First-principles data

zirconium disilicide in Cmcm, no. 63, Cl(i) migration, resting configuration: Cl substituting for Si, displaced Si atom pushed off its site, minimum-diffusivity direction [010] by PBEsol + harmonic transition-state theory on rescaled r2SCAN geometries and vibrations (remark: not checked against measurements; one saddle of the network is mostly a move of host atoms, with an assumed prefactor; most of the impurity would be trapped at vacancies, so a measured diffusivity would be lower; reaching this path from the most stable site may cost more) → base-10 logarithm of the diffusivity D (m²/s) at 100 °C -38.4, base-10 logarithm of the diffusivity D (m²/s) at 400 °C -24.5, base-10 logarithm of the diffusivity D (m²/s) at 800 °C -18.1, apparent activation energy of the diffusion coefficient at 400 °C 2.30 eV, log10 D_0 (D_0 in m²/s, T = 400 °C) -7.3
monoclinic hafnium dioxide in P21/c, no. 14, N(O)-Mg(Hf) associate, charge 0, spin 1/2, on the O site with 3 Hf at a mean 2.08 Å, about C1 symmetry, nucleus: Hf with 7 O at 2.05 to 2.25 Å, 3.02 Å from the atom with the most spin by DD-PBE0 on HSE06 geometries → Voronoi spin population of the atom 0.007 electrons